Simulation summary

Ru(0001), with a quarter layer of O in hcp hollows (2×2), O atom (in O2Ru; bonded to Ru) of reacted RuO4 (split into O2Ru (on Ru) and 2 × O (on Ru)), coverage 0.99 per nm² by PBEsol ΔSCF on r2SCAN+rVV10 geometries (remark: its lab check passed, but had no case like this; other products may be lower) => O 1s core-electron binding energy (CEBE) from EF on a scale anchored to one measured line 529.69 eV
wurtzite GaN alloyed with Gd at 16.7% of the cation sites, (0001) film, biaxial strain ε = +2%, one quasi-random cation arrangement in a Ga40Gd8N48 cell by r²SCAN (remark: not checked against measurements) => basal-plane static dielectric constant at fixed strain 11.53, εzz (static, z ∥ c) at constant strain 13.44
hydroxylated (101) face of α-cristobalite (SiO2) bearing 4.9 Q³ silanols per nm², etch step (*O)3SiF + HCl(g) + H2O(g) → (*O)2SiClF + *OH + H2O(g) (HCl breaking the Si-O back bond, with H2O as the proton's relay), cell area 1.63 nm² by HSE06-D3(BJ)//r2SCAN+rVV10 with a ωB97M-V cluster correction (remark: r2SCAN+rVV10 missed its lab check on barriers; a lower adsorbed state, with the proton already passed, may exist) => activation energy Ea with respect to the adsorbed reactant state 1.54 eV
Cu2O(100) slab with 5.6 bridge-bonded OH per nm² (native Cu oxide model), reaction RuO4 → RuO3* + O*, surface cell area 1.43 nm² by optB88-vdW//r2SCAN+rVV10 (remark: r2SCAN+rVV10 missed its lab check on barriers; a lower path may exist; a spin crossing wasn't calculated; a structure isn't fully relaxed; its electronic state is in doubt) => saddle-point energy relative to the isolated reactants -0.55 eV
the gas-phase dissociative electron attachment e⁻ + ZrCp(OH) → Zr(OH) + Cp⁻ by CCSD(T)//ωB97X-D3(BJ) (remark: not checked against measurements) => thermochemical onset at 0 K 2.72 eV
hydrogen-passivated silicon (111) surface, reaction GeH2(g) + H* → GeH3* (insertion in a surface bond) at a surface Si atom, cell area 1.15 nm² by HSE06-D3(BJ)//r2SCAN+rVV10 (remark: not checked against measurements) => E_ads before reaction (negative = bound) -0.97 eV, energy change on forming the product from the separated reactants -2.37 eV
amorphous InGaZnO4 of low density (5.53 g/cm³), In atom (neighbours O at 2.05, 2.11, 2.16, 2.18, 2.24 and 2.36 Å; nearest metal Zn at 2.98 Å; 4.3 Å from the defect) at interstitial H (charge 0; as H on metal; nearest metals Zn at 1.8 Å, Zn at 1.8 Å, Zn at 3.4 Å, Zn at 3.4 Å and Ga at 3.5 Å) by HSE06 on r2SCAN geometries (remark: a learned potential made the glass; this method's Ga and In couplings were 30 to 70% too small in two measured radicals; the isotropic part lacks core polarization; this form is never the stable one in HSE06) => ¹¹⁵In hyperfine tensor average (Axx + Ayy + Azz)/3 -19.8 MHz, smallest-magnitude eigenvalue of the In-115 hyperfine matrix -17.1 MHz, intermediate-magnitude principal value of the ¹¹⁵In hyperfine tensor -21.0 MHz, ¹¹⁵In hyperfine coupling tensor principal component (largest in magnitude) -21.2 MHz
(Pb, Ta) co-doped anatase TiO2 (1 Pb_Ti + 2 Ta_Ti in 8 f.u.), most stable configuration found, cell and ions fully relaxed, P2 symmetry, ideal anatase axes (a ≤ b), single-domain response at fixed strain, T = 0 K by GGA-PBEsol (remark: the same calculation in r2SCAN+rVV10 missed its lab check; functionals disagree on how polar it is) => mean static relative permittivity 37.4, εs along a 42.8, b-axis static dielectric constant 42.8, static relative permittivity along the c axis 26.5
two-atom system of uncharged Na and K in free space, collision: head-on, energy: CM frame, electronic state: lowest found by scalar-relativistic MP2 (remark: not checked against measurements) => distance of closest approach at 1000 eV 0.4013 angstrom, distance of closest approach at 3000 eV 0.2428 angstrom
oxidation by aqueous peracetic acid (PAA) of the Ge–Ge bond in germanium modeled as a GeH2(GeH3)–GeH3 cluster, concerted oxidation with 3 additional explicit waters, etchant concentration 1 mol L⁻¹ by r2SCAN-D4/SMD//B3LYP-D4 (remark: this method missed its lab check; the change with temperature is unreliable; B3LYP-D4 and ωB97M-V disagree, so the saddle may be misplaced; ωB97M-V's barriers for Ge and SiGe are far above those from measured etch rates) => base-10 logarithm of the per-bond Eyring rate in s⁻¹ at 80 °C and an etchant concentration of 1 mol L⁻¹ -3.1
reaction Ni(acac)2* + H* → Ni(acac)* + Hacac* on Si-terminated NiSi2(111), Hacac: acetylacetone (enol), acac: acetylacetonate by RPBE//rev-vdW-DF2 (remark: this method puts whole depositions too far uphill) => reaction energy E_rxn, non-interacting separate adsorbates -1.17 eV
the reaction CH3NC(CH3)N* → CH3NC(CH2)N* + H* on Al-terminated RuAl(100) by optB88-vdW//rev-vdW-DF2 (remark: not checked against measurements; the program warned about an electronic state) => reaction energy E_rxn, non-interacting separate adsorbates -0.14 eV
gaseous Zn(NEtMe), name: (ethylmethylamido)zinc by ωB97M-V//ωB97X-D3(BJ) (remark: not checked against measurements; the ion is at best metastable) => adiabatic ionization energy (AIE) 7.18 eV
amorphous H12Si108 (a-Si:H, 10 at.% H), one H2O molecule, closest guest–host pair H···H at 1.57 Å, in one cell's bottleneck centred 0.65 Å from the nearest atom of the glass without the guest by PBE0-D3(BJ) on r2SCAN+rVV10 geometries (remark: not checked against measurements; a learned potential made the glass; for the intact gas, which may also react with the glass; what the saddle joins is unconfirmed) => activation energy for permeation, from the gas phase to the top of the easiest path through the glass 1.32 eV, diffusion barrier (highest point on the lowest-barrier path through the glass, relative to the lowest-energy site) 1.53 eV
wurtzite GaN [P63mc], In on Ga's site next to interstitial H, charge -1, Cs symmetry, local vibrational mode: the highest of 3, mainly a stretch of In-H by PBEsol at r2SCAN's lattice => harmonic wavenumber for a supercell of 72 lattice sites with single-k-point sampling 1456 cm^-1
non-crystalline In–Ga–Zn oxide with [In]:[Ga]:[Zn] = 4:2:3, Ga atom (bonded to 5 O at 1.84 to 2.14 Å), defect-free, melt-quenched sample 1 by r2SCAN with semicore states (remark: such values missed their lab check; a learned potential made the glass; the sign means little, as η is near 1) => ⁷¹Ga QCC (C_Q) 17.0 MHz